Simulation summary

[r2SCAN meta-GGA] Mg2Pb4TeSSe4 (space group C2/m): volume per atom = 27 Å³ per atom